First-principles data

- (2×1) phase of Br-covered Si(001), neutral Ga atom on Si's site, in-plane supercell area 2.36 nm²: r2SCAN+rVV10 (remark: this method missed its lab check) ΔE_seg (L9 → L1, surface layer), <0 favourable -0.21 eV, energy change on moving the atom from the ninth to the second layer 0.00 eV, ΔE(9→3) between dimer rows, negative when favorable -0.14 eV, segregation energy from the ninth to the third atomic layer (under a dimer row), negative if favourable 0.11 eV, segregation energy from the ninth to the fourth atomic layer (between the dimer rows), negative if favourable -0.10 eV, layer-9-to-layer-4 segregation energy, beneath-dimer-row position, negative values favour segregation 0.09 eV
- (2×1) phase of H-covered Ge(001), neutral Te atom on Ge's site, in-plane supercell area 1.28 nm²: r2SCAN+rVV10 (remark: this method missed its lab check; includes a rearrangement of the surface; other bonds change too) ΔE_seg (L9 → L1, surface layer), <0 favourable -0.82 eV
- clean Si(001)-(2×1) modelled with a four-dimer supercell, neutral S atom on Si's site, in-plane supercell area 1.18 nm²: HSE06-D3(BJ)//r2SCAN+rVV10 (remark: r2SCAN+rVV10 missed its lab check; its electronic state is in doubt) ΔE_seg (L9 → L1, surface layer), <0 favourable -3.33 eV, energy change on moving the atom from the ninth to the second layer -1.43 eV, ΔE(9→3) between dimer rows, negative when favorable -0.22 eV, segregation energy from the ninth to the third atomic layer (under a dimer row), negative if favourable -1.34 eV
- (2×1) phase of Br-covered Si(001), neutral Sb atom on Si's site, in-plane supercell area 2.36 nm²: rev-vdW-DF2//r2SCAN+rVV10 (remark: r2SCAN+rVV10 missed its lab check) ΔE_seg (L9 → L1, surface layer), <0 favourable -0.09 eV, energy change on moving the atom from the ninth to the second layer -0.07 eV, ΔE(9→3) between dimer rows, negative when favorable -0.04 eV, segregation energy from the ninth to the third atomic layer (under a dimer row), negative if favourable 0.04 eV, segregation energy from the ninth to the fourth atomic layer (between the dimer rows), negative if favourable -0.09 eV, layer-9-to-layer-4 segregation energy, beneath-dimer-row position, negative values favour segregation 0.09 eV
- clean Si(001)-2×1 at an in-plane strain of +1.5%, neutral Bi atom on Si's site, in-plane supercell area 2.44 nm²: rev-vdW-DF2//r2SCAN+rVV10 (remark: r2SCAN+rVV10 missed its lab check; the reference's carrier lies at the surface, so it depends on that one's depth) ΔE_seg (L9 → L1, surface layer), <0 favourable -2.01 eV, energy change on moving the atom from the ninth to the second layer -0.65 eV, ΔE(9→3) between dimer rows, negative when favorable -0.49 eV, segregation energy from the ninth to the third atomic layer (under a dimer row), negative if favourable -0.18 eV, segregation energy from the ninth to the fourth atomic layer (between the dimer rows), negative if favourable -0.40 eV, layer-9-to-layer-4 segregation energy, beneath-dimer-row position, negative values favour segregation -0.26 eV